Q: What does RPBE give for an isolated Ga adatom on NH-terminated TiN(111) (1 ML NH on the sites of the next N layer) (remark: the same calculation in r2SCAN+rVV10 missed its lab check on barriers; an idealized termination)?
A: The hopping diffusion barrier E<sub>hop</sub> along the lowest-barrier direction is 0.318 eV.

Task: estimate the RPBE result for the Cu monomer on a monolayer of Ru strained pseudomorphically to W(110) (remark: not checked against measurements; the clean slab's structure differs between functionals; the added element's arrangement is assumed).
Answer: hopping diffusion barrier E<sub>hop</sub> along the lowest-barrier direction 0.478 eV

Task: estimate the r²SCAN+rVV10 result for a single Bi adatom on Si(111), with one Cl on each top Si atom (remark: this method missed its lab check on barriers; a barrier under about 0.01 eV isn't resolved; the adatom is metastable, as it's lower once it enters or rearranges the surface).
Answer: hopping diffusion barrier E<sub>hop</sub> along the lowest-barrier direction 0.008 eV

Task: estimate the GGA-PBEsol result for a single Pb atom adsorbed on Cu(111) (remark: the same calculation in r2SCAN+rVV10 missed its lab check on barriers).
Answer: hopping diffusion barrier E<sub>hop</sub> along the lowest-barrier direction 0.041 eV